Relaxed structures from a DFT study of Al on Sn's site next to Ga on Sn's site in SnO2 (P42/mnm)

They can include metastable forms, forms that only their symmetry keeps from distorting, and reference structures, such as a clean host or a free molecule. Many lattices were held, and may come from another functional. Learned potentials proposed many of the starting structures, and made any amorphous part.

A supercell with the defect (1 Al, 1 Ga, 80 O and 38 Sn atoms, charge -1, net moment 1 μB), relaxed in HSE06:
120
Lattice="9.5191 -4.7596 -6.4013 -4.7596 -9.5191 6.4013 -9.5191 4.7596 -6.4013" pbc="T T T"
O 0.876 -0.888 -11.319
O 1.425 -3.291 -9.613
O -1.461 -1.44 -9.608
O -3.288 1.449 -9.606
O -3.803 -5.732 -7.984
O -0.927 -3.827 -8.001
O 3.807 -3.836 -8.004
Sn -2.382 -2.364 -8.006
Sn 2.342 -2.378 -8.004
O -3.851 -0.911 -7.998
O 0.909 -0.903 -8.027
O -5.702 0.946 -8.007
O -1.498 -6.268 -6.455
O -3.39 -8.151 -6.432
O 3.301 -6.222 -6.399
Sn -4.731 -4.772 -6.422
Sn -0.04 -4.79 -6.41
Sn 4.745 -4.748 -6.4
O -3.294 -3.29 -6.398
O 1.422 -3.301 -6.396
O 6.178 -3.279 -6.398
O -6.221 -1.458 -6.404
O -1.46 -1.442 -6.4
Sn -4.785 0.028 -6.401
O -8.055 1.424 -6.402
O -3.296 1.461 -6.402
O -5.657 -8.623 -4.919
O -0.946 -8.61 -4.813
O 3.846 -8.61 -4.784
Sn -7.108 -7.167 -4.813
Sn 2.385 -7.152 -4.798
Sn -2.346 -7.117 -4.811
Sn 7.152 -7.114 -4.814
O -3.832 -5.708 -4.816
O 0.903 -5.699 -4.806
O 5.665 -5.672 -4.798
O -0.945 -3.854 -4.803
O -5.658 -3.839 -4.808
O 3.81 -3.832 -4.797
Sn -7.136 -2.39 -4.803
Sn -2.376 -2.356 -4.792
Sn 2.351 -2.369 -4.799
O -8.598 -0.934 -4.801
O -3.848 -0.907 -4.805
O 0.914 -0.9 -4.773
O -5.704 0.943 -4.796
Sn -7.195 2.417 -4.815
Sn -4.758 -9.501 -3.282
O -1.488 -10.968 -3.207
Sn 4.804 -9.556 -3.183
Sn -0.002 -9.542 -3.2
O -3.287 -8.052 -3.223
O 1.45 -8.071 -3.203
O 6.229 -8.056 -3.206
O -6.195 -6.227 -3.21
O -1.45 -6.218 -3.194
O 3.29 -6.212 -3.2
Sn -4.747 -4.757 -3.203
Sn 0 -4.757 -3.198
Sn -9.553 -4.743 -3.186
Sn 4.745 -4.743 -3.197
O -8.062 -3.305 -3.199
O -3.293 -3.291 -3.193
O 1.434 -3.29 -3.194
O -10.971 -1.46 -3.186
O -6.216 -1.461 -3.203
O -1.444 -1.436 -3.196
Sn -9.541 -0.012 -3.203
Sn -4.774 0.017 -3.204
O -3.298 1.457 -3.196
Ga -11.836 -2.329 -1.676
Sn 2.42 -11.94 -1.584
O 0.931 -10.466 -1.607
O -5.669 -8.588 -1.625
O -0.915 -8.611 -1.597
O 3.859 -8.597 -1.61
Sn -2.377 -7.154 -1.592
Sn 2.383 -7.152 -1.602
Sn -7.131 -7.137 -1.606
O -8.595 -5.677 -1.608
O -3.83 -5.682 -1.601
O 0.916 -5.697 -1.603
O -10.486 -3.817 -1.587
O -5.682 -3.841 -1.602
O -0.926 -3.84 -1.597
Sn -7.142 -2.379 -1.602
Sn -2.355 -2.343 -1.589
Sn 2.326 -2.336 -1.584
O -8.59 -0.913 -1.6
O -3.849 -0.908 -1.601
O 0.865 -0.905 -1.474
O -1.475 -10.981 -0.004
O 3.289 -10.948 0.001
Sn 0.018 -9.554 0.004
Sn -4.762 -9.507 0.005
O -3.3 -8.062 0.01
O 1.468 -8.08 -0.002
O -10.964 -6.227 0.002
O -6.211 -6.214 -0.001
O -1.46 -6.23 0.01
Sn -4.751 -4.752 0.004
Sn -0.006 -4.772 0.001
Sn -9.534 -4.748 -0.021
O -8.059 -3.305 0
O -3.303 -3.286 -0.005
O -1.445 -1.426 0.006
Al -0.118 -0.106 -0.001
O 0.922 -10.456 1.623
O -5.668 -8.586 1.63
O -0.917 -8.607 1.589
Sn -2.378 -7.154 1.639
Sn -7.13 -7.138 1.605
O -8.596 -5.675 1.592
O -3.827 -5.685 1.594
O -0.927 -3.837 1.593
O -1.492 -10.964 3.21
O -6.201 -6.234 3.213
Sn -4.723 -9.473 3.294
O -3.271 -8.035 3.256
O -5.671 -8.642 4.926
